Computed values

r2SCAN meta-GGA run on Au1 Cu1 S1 (space group No. 63) finished: K0 = 69 GPa